Computed values

1. HfMo2O8 (P-3m1), -3.6% biaxial strain in the (0001) plane, other dimensions held: r2SCAN+D3(BJ) min. optical phonon freq. at Γ (imag. as negative) -76.06 cm-1
2. MnCaF<sub>6</sub> (#148), -4.5% strain along [0001], no Poisson relaxation: HSE06 hybrid DFT min. optical phonon freq. at Γ (imag. as negative) 72.22 cm-1
3. CrSi2 (P6422): SevenNet-0 (machine-learned potential) min. optical phonon freq. at Γ (imag. as negative) 118.9 cm-1
4. AlIn<sub>3</sub>N<sub>3</sub>As (#25): r2SCAN meta-GGA min. optical phonon freq. at Γ (imag. as negative) 67.98 cm-1
5. GeSb2Te4 (R3m), +2.25% shear strain between [1-100] and [0001]: rVV10 min. optical phonon freq. at Γ (imag. as negative) 31.00 cm-1
6. Ga<sub>5</sub>P<sub>3</sub>As<sub>2</sub> (#8): MACE-MPA-0 (machine-learned potential) min. optical phonon freq. at Γ (imag. as negative) 75.82 cm-1
7. Na<sub>2</sub>RbH<sub>3</sub> (#71), -0.75% [001] uniaxial strain: r2SCAN meta-GGA min. optical phonon freq. at Γ (imag. as negative) 76.47 cm-1
8. GaTi<sub>2</sub>C (#160): PET-MAD-S 1.6 (machine-learned potential) min. optical phonon freq. at Γ (imag. as negative) 117.3 cm-1
9. Fe<sub>2</sub>LaP<sub>2</sub> (#139), at a pressure of 6 GPa: CHGNet 0.3.0 (machine-learned potential) min. optical phonon freq. at Γ (imag. as negative) 96.86 cm-1
10. cubic LuH<sub>2</sub>, under +3% shear between [001] and [110]: HSE06 hybrid DFT min. optical phonon freq. at Γ (imag. as negative) 946.9 cm-1
11. β-Sn, (110)-plane biaxial strain: -1%: GFN1-xTB (tight binding) min. optical phonon freq. at Γ (imag. as negative) -56.27 cm-1
12. Ba2Tl2O5 (Ima2): r2SCAN meta-GGA min. optical phonon freq. at Γ (imag. as negative) -280.3 cm-1
13. LiSrSb (#187): HSE06 hybrid DFT min. optical phonon freq. at Γ (imag. as negative) 89.06 cm-1
14. perovskite ScGdO<sub>3</sub>, +3% [100] uniaxial strain: SevenNet-l3i5 (machine-learned potential) min. optical phonon freq. at Γ (imag. as negative) 67.37 cm-1
15. CdSnSeTe (#99): SevenNet-l3i5 (machine-learned potential) min. optical phonon freq. at Γ (imag. as negative) 32.30 cm-1
16. 3R-MoSSe (#160), at a pressure of 2 GPa: PET-OMat-S+D3(BJ) (machine-learned potential) min. optical phonon freq. at Γ (imag. as negative) 206.7 cm-1